First-principles data

Task: estimate the r2SCAN+rVV10//rev-vdW-DF2 result for the reaction Ir(EtCp)(cod)* → Ir(cod)* + (EtCp)* on Ir(111) precovered with 5.6 CO per nm² (1.61 nm² cell, cod: 1,5-cyclooctadiene) (remark: the same calculation in rev-vdW-DF2 missed its lab check on clean surfaces' barriers; the barrier may be too high, as the path starts above the reactants' lowest state; DFT didn't follow the whole path; the clean surface's value is doubtful).
Answer: TS energy shift, covered minus clean surface, gas-referenced 0.25 eV

Q: What does RPBE//rev-vdW-DF2 give for the transfer of one oxygen atom from HCHO* to the surface, leaving CH2*, on Mo(110) initially covered with 2.3 Cp rings/nm² (slab cell with a surface area of 1.75 nm²) (remark: the clean surface's cell may differ in width)?
A: The TS energy shift, covered minus clean surface, gas-referenced is 0.32 eV.

Task: estimate the RPBE//rev-vdW-DF2 result for the reaction CH3CH2OH* → CH2CH2OH* + H* on Rh(111) precovered with 1.9 (EtCp) per nm² (1.57 nm² cell) (remark: it binds differently on the clean surface; the clean surface's cell may differ in width).
Answer: TS energy shift, covered minus clean surface, gas-referenced -0.04 eV

Task: estimate the RPBE//rev-vdW-DF2 result for the reaction Ru(C2H5)Cp(CO)2* + H* → RuCp(CO)2* + C2H6* on Ru(10-15) precovered with 11.8 H per nm² (slab cell with a surface area of 1.69 nm²) (remark: it binds differently on the clean surface; the clean surface's cell may differ in width).
Answer: TS energy shift, covered minus clean surface, gas-referenced 0.92 eV